{"formula": "Pt2Te2Se", "sg": "#166", "xc": "r²SCAN+rVV10", "interband imaginary permittivity ε″ at 3 eV": 12, "interband imaginary permittivity ε″ at 5 eV": 7.0}